Crystal & Symmetry & System & Theory & Remark & Substitution energy [eV] \\
\hline
ε-Al$_8$Fe$_5$ & - & Ti$_{Fe}$ center (12-fold site), sublattice concentration 1/10 & SevenNet-0 (machine-learned potential) & - & -0.10 \\
HfCoSi & Pnma & Al substituting for Co, 1 in 8 & vdW-DF-cx & doubtful: it includes the strain energy of another functional's geometry & 1.03 \\
tetragonal NbPd$_6$Sc & P4/mmm & Pt$_{Pd}$ center (next to 4 Nb and 8 Pd), sublattice concentration 1/24 & HSE06 & - & -0.46 \\
rhombohedral Cl$_6$HgK$_2$Pb & R3 & Sr$_{K}$ center (site 2 of 2), sublattice concentration 1/6 & r²SCAN+rVV10 & doubtful: it includes the strain energy of another functional's geometry & -1.65 \\
tetragonal Hf$_3$Si$_2$ & P4/mbm & Be$_{Si}$ center, sublattice concentration 1/12 & PBEsol & - & 1.73 \\
monoclinic Au$_7$LaZn$_5$ & C2 & Pt$_{Au}$ center (next to 9 Au, 1 La and 4 Zn), sublattice concentration 1/14 & PET-OMat-S (machine-learned potential) & doubtful & -0.17 \\
tetragonal AsCl$_5$Fr$_2$ & I4mm & S$_{Cl}$ center (site 2 of 2), sublattice concentration 1/20 & r²SCAN+rVV10 & doubtful: it includes the strain energy of another functional's geometry & 2.42 \\
CaGeO3 perovskite & Pnma & Pb substituting for Ge, 1 in 8 & PBEsol & - & 3.54 \\
tetragonal GaIr$_4$MgZn$_2$ & P4/mmm & Si$_{Ga}$ center, sublattice concentration 1/4 & r²SCAN & - & -1.08 \\
Cu3Au-type Pt3Sn & - & Re substituting for Sn, 1 in 8 & OFR2 & doubtful: it includes the strain energy of another functional's geometry & 2.45 \\
tetragonal GeTi$_2$ & P4/nmm & Hf$_{Ti}$ center (5-fold site), sublattice concentration 1/16 & AM05 & doubtful: it includes the strain energy of another functional's geometry & -0.17 \\
Ca5Ir3O12 & P-62m & Na substituting for Ir, 1 in 6 & PET-OMAD-S (machine-learned potential) & - & 1.45 \\
tetragonal Ag$_2$CrPd$_9$ & P4/mmm & Ti$_{Cr}$ center, sublattice concentration 1/4 & MACE-MPA-0 (machine-learned potential) & not the ground state & -2.39 \\
cubic GaIn$_8$Pt$_3$ & Pm$\bar{3}$m & Ni$_{Pt}$ center, sublattice concentration 1/6 & PBEsol & - & 1.05 \\
orthorhombic ClI$_2$Zr & Amm2 & S$_{I}$ center (site 2 of 3), sublattice concentration 1/16 & HSE06+D3(BJ) & - & -0.16 \\
orthorhombic CuO$_3$Si & Pmma & Ag$_{Cu}$ center, sublattice concentration 1/8 & r²SCAN & not the ground state; doubtful: it includes the strain energy of another functional's geometry & 1.96 \\
fcc Fe & Fm$\bar{3}$m & Ag$_{Fe}$ center, sublattice concentration 1/27 & r²SCAN & - & 1.13 \\
tetragonal AlPd$_2$Pt & I4/mcm & Mn$_{Pt}$ center, sublattice concentration 1/8 & PET-OMat-S (machine-learned potential) & - & 0.39 \\
tetragonal Al$_4$CoNiRu$_2$ & P4/mmm & Mn$_{Ru}$ center (site 1 of 2), sublattice concentration 1/8 & MACE-MPA-0 (machine-learned potential) & - & 1.16 \\
MgPt5As & P4/mmm & Sb substituting for As, 1 in 4 & MS0 & - & 0.41 \\
monoclinic AlIn$_2$O$_6$Sc & C2/m & N$_{O}$ center (3-fold site), sublattice concentration 1/24 & MACE-MPA-0 (machine-learned potential) & - & 4.60 \\
tetragonal AlFeGe & P4$_2$/mmc & Ni$_{Fe}$ center, sublattice concentration 1/8 & SOGGA & doubtful: it includes the strain energy of another functional's geometry & -0.20 \\
cubic Ag$_3$NbS$_4$ & P$\bar{4}$3m & Zn$_{Ag}$ center, sublattice concentration 1/12 & PET-OMat-S (machine-learned potential) & - & -0.44 \\
trigonal Al$_2$As$_3$Ga$_2$Sb & P3m1 & Be$_{Al}$ center (site 2 of 2), sublattice concentration 1/8 & r²SCAN+rVV10 & - & 0.87 \\